Calculated properties

[HISS] VCoGe2 [P4/nmm], +1% biaxial strain in the (001) plane: theoretical energy band gap = 0.00 eV
[HSE06] RbRhS2 [R-3m]: theoretical energy band gap = 2.17 eV
[r2SCAN] HfVNi4 [Pmmn]: theoretical energy band gap = 0.00 eV
[LDA] Ru7Pt [Fmm2]: theoretical energy band gap = 0.00 eV
[TASK] ZrTiSe2H2Br2 [R3m], -2.25% biaxial strain in the (0001) plane: theoretical energy band gap = 1.69 eV
[HSE06+D3] C6H4FNO2 [P-1], at 1.5 GPa: theoretical energy band gap = 4.71 eV
[HSE06] Cu2ZnSnS4 [C2]: theoretical energy band gap = 1.36 eV
[GFN1-xTB (tight binding)] ordered Zr0.25Ti0.75Se3 [Cm], +0.5% uniaxial strain along [100]: theoretical energy band gap = 0.00 eV
[HSE06+D3(BJ)] Sc2Si4O11 [P-1], +1.6% uniaxial strain along [100]: theoretical energy band gap = 6.03 eV
[r2SCAN-L] MoWN2 [P-6m2], at 10 GPa: theoretical energy band gap = 0.00 eV
[HSE06] ordered Sn2.5Si0.5C2 [Cm]: theoretical energy band gap = 0.00 eV
[evGW0@r2SCAN] Cs2La2TeSe3 [P3m1], +2% biaxial strain in the (11-20) plane: theoretical energy band gap = 2.83 eV
[r2SCAN] Fe3PtNi4 [Pmmm], +1% uniaxial strain along [100]: theoretical energy band gap = 0.00 eV
[LAK] 21R-SiC, +6.75% shear strain between [1-100] and [11-20]: theoretical energy band gap = 1.98 eV [experiment: unstrained SiC (21R, R3m): band gap = 2.86 eV (exciton energy gap, at 4.2 or 6 K)]
[HLE17] HgMg2S3 [P3m1], on the lattice of PbMg2S3: theoretical energy band gap = 1.54 eV
[HSE06] MnP-type ZrTe, +1.5% shear strain between [010] and [001]: theoretical energy band gap = 0.00 eV
[HSE06] PbPdSe2O6 [C2/c]: theoretical energy band gap = 3.06 eV
[HSE06] Cd3ZnHg2O6 [C2/m], C2/m order with 67% unlike pairs: theoretical energy band gap = 1.82 eV
[HSE06] In2AlP2As [P3m1]: theoretical energy band gap = 1.40 eV
[PBEsol] WAl2Mo2C5 [R3m]: theoretical energy band gap = 0.00 eV
[LDA] C10H16N2O2 [P-1], at 1 GPa: theoretical energy band gap = 2.94 eV
[mBEEF] CoCu2 [P-3m1], +1.5% biaxial strain in the (0001) plane: theoretical energy band gap = 0.00 eV
[HSE06] SnSe2 [C2/c]: theoretical energy band gap = 0.90 eV [experiment: SnSe2 (CdI2 type, P-3m1): band gap = 0.97 eV (single crystal, 300 K, indirect, forbidden transitions, optical absorption edge)]
[PBEsol] Mn2Au4Pd3 [C2/m], on the lattice of Mn2Au4Cu3: theoretical energy band gap = 0.00 eV